| Compound | Space group | System | Functional | Remark | Result | lab value |
|---|---|---|---|---|---|---|
| trigonal AlSnTe3 | P-31m, trigonal | (0001) in-plane biaxial strain of -2% | r2SCAN+rVV10 | - | lattice parameter a 6.992 Å; lattice parameter c 7.399 Å; mass density 5.603 g/cm³; average nearest-neighbour interatomic distance 2.752 Å; shortest bond length from Te to its first coordination sphere 2.737 Å; longest Te–X distance (X = first-shell neighbor) 2.823 Å | - |
| Mg2CdZnTe4 | I-42m | - | hybrid DFT (HSE06) | - | calculated smallest direct gap 2.406 eV; hole eff. mass (directional harmonic avg.) 0.324 m₀; Voigt–Reuss–Hill shear modulus 15.80 GPa; Hill Young's modulus E_H 41.88 GPa; second-order elastic constant C11 53.41 GPa; second-order elastic constant C12 33.59 GPa | - |
| orthorhombic strontium scandate | Ama2, orthorhombic | - | DFT (PBEsol) | - | heat of formation -3.22 eV per atom | - |
| MgTe | Fm-3m | +4.5% biaxial strain in the (111) plane | DFT (PBEsol) | - | calculated bandgap energy 0.00 eV | unstrained MgTe (phase not stated): band gap 3.49 eV |
| trigonal Mn2FeHf3Sb6 | P-31m, trigonal | - | LAK | - | DOS near E_F (about ±0.4 eV) 0.418 states/eV per atom; spin polarisation of the electronic states near the Fermi level -13.76 %; max. atomic spin moment m_s 3.969 Bohr magnetons | - |
| NaSe | Cmce | - | B3LYP | - | calculated smallest direct gap 2.436 eV | - |
| orthorhombic Sr2CuPdCl8 | Fmmm, orthorhombic | - | hybrid DFT (HSE06) | not the ground state | mass density 3.400 g/cm³; average nearest-neighbour interatomic distance 2.422 Å; lattice parameter a 9.756 Å; lattice parameter b 9.969 Å; mean interatomic distance between copper and its 4 nearest neighbouring atoms 2.296 Å; mean interatomic distance between palladium and its 4 nearest neighbouring atoms 2.312 Å | - |
| rhombohedral Ti2InN | R3m, rhombohedral | - | DFT (PBEsol) | - | ρ_ph(300 K) in the ab plane 25.56 μΩ-cm; c-axis ρ_e-ph at 300 K 70.72 μΩ-cm; electron-phonon coupling constant λ 0.389; conduction-electron mean free path at 300 K 6.108 nm | - |
| Na3VH6 | R-3 | on the lattice of Na3CrH6 | DFT (PBEsol) | - | lowest zone-center optical phonon frequency (negative if imaginary) -93.54 1/cm | - |
| tetragonal AlB2N3 | I-4m2, tetragonal | external pressure of 6 GPa | WC | - | calculated smallest direct gap 3.552 eV | - |
| HfZrTi2As2 | I4mm | - | DFT (PBEsol) | - | lowest zone-center optical phonon frequency (negative if imaginary) 105.1 1/cm | - |
| Cd3N2 | P63/mmc | - | PBEsol+D3(BJ) | - | average volume per atom 15.5 A^3/atom | - |
| trigonal HfNbPtS6 | P3m1, trigonal | keeping the HfTiPtS6 lattice | r2SCAN+rVV10 | - | average nearest-neighbour interatomic distance 2.471 Å; mean distance between the niobium site and the 6 closest atoms 2.508 Å | - |
| rhombohedral ordered Sn0.5Ge1.5O3 | R3, rhombohedral | external pressure of 1 GPa | r2SCAN+rVV10 | - | lattice parameter a 5.023 Å; lattice parameter c 18.94 Å; mass density 5.209 g/cm³; average nearest-neighbour interatomic distance 1.929 Å; shortest bond length from Ge to its first coordination sphere 1.900 Å; longest Ge–X distance (X = first-shell neighbor) 1.974 Å | - |
| Ti3Mo2 | I4/mmm | - | r2SCAN+D3(BJ) | - | average volume per atom 15.9 A^3/atom | - |
| LaYPdZn | F-43m | - | PET-MAD-S 1.6 (machine-learned potential) | - | average volume per atom 23.5 A^3/atom | - |
| trigonal GaAl2N2P | P3m1, trigonal | - | DFT (PBEsol) | without LO-TO splitting | highest Γ-point phonon frequency 696 1/cm | - |
| NaCaCdInBr6 | R3 | - | DFT (r2SCAN) | - | highest Gamma-point phonon wavenumber of the calculated cell 191.4 1/cm; ΔH_mix relative to NaCa2InBr6 (R3) and NaCd2InBr6 (R3) 4.476 meV/atom | - |
| trigonal PdHgS2 | P3m1, trigonal | keeping the PtHgS2 lattice | LDA (VWN) | - | calculated smallest direct gap 0.643 eV | - |
| cubic RuPdSi2 | Fm-3m, cubic | - | SCAN | - | DOS near E_F (about ±0.2 eV) 0.831 states/eV per atom; mean carrier speed at the Fermi energy 4.107 10⁵ m/s | - |
| rhombohedral ordered PbSnSe0.5Te1.5 | R3m, rhombohedral | (0001) in-plane biaxial strain of +1% | r2SCAN+SOC | - | energy relative to the unstrained structure 1.270 meV/atom; mean in-plane stress σ_∥ (positive = tensile) 0.623 GPa | - |
| tetragonal FePt2In | P4/mmm, tetragonal | - | LDA (VWN) | not the ground state | DOS near E_F (about ±0.2 eV) 0.702 states/eV per atom; mean carrier speed at the Fermi energy 3.977 10⁵ m/s; spin polarisation of the electronic states near the Fermi level -56.39 %; max. atomic spin moment m_s 2.936 Bohr magnetons | - |
| TiVTa2C4 | P2/m | - | DFT (PBEsol) | without LO-TO splitting | highest Γ-point phonon frequency 739 1/cm | - |
| tetragonal Rb2SeBr4 | I4/mmm, tetragonal | (110) in-plane biaxial strain of +1% | DFT (r2SCAN) | - | average volume per atom 38.9 A^3/atom | - |
| trigonal V2Fe | P-3m1, trigonal | external pressure of 2.5 GPa | DFT (r2SCAN) | - | lowest zone-center optical phonon frequency (negative if imaginary) 253.2 1/cm | - |
| Mg6SnS8 | Fm-3m | - | TM | - | calculated smallest direct gap 1.599 eV | - |
| orthorhombic ordered Ga0.8Al0.2As0.4Sb0.6 | Imm2, orthorhombic | - | DFT (r2SCAN) | - | hole eff. mass (directional harmonic avg.) 0.094 m₀ | - |
| alpha-titanium | P63/mmc, hexagonal | uniaxial strain ∥ [11-20]: +1%, transverse dimensions constant | DFT (PBEsol) | - | calculated bandgap energy 0.00 eV | unstrained Ti (P63/mmc): band gap 0 eV (a metal, no gap) |
| monoclinic Cu5AgO2 | Cm, monoclinic | - | MACE-MPA-0 (machine-learned potential) | - | Voigt–Reuss–Hill shear modulus 20.95 GPa; Hill Young's modulus E_H 58.57 GPa; highest Gamma-point phonon wavenumber of the calculated cell 485.9 1/cm; VRH Poisson's ratio 0.398; longitudinal wave velocity of the polycrystalline aggregate 4.013 km/s; polycrystalline shear wave velocity 1.654 km/s | - |
| Ba4Pt2ZnCuSb4 | Imm2 | - | hybrid DFT (HSE06) | - | calculated bandgap energy 0.00 eV | - |
| ScIr2NiB | P4/mmm | - | DFT (r2SCAN) | - | average volume per atom 13.2 A^3/atom | - |
| orthorhombic ordered PbGe0.25Sn0.75 | Amm2, orthorhombic | - | r2SCAN+SOC | - | DOS near E_F (about ±0.2 eV) 0.113 states/eV per atom | - |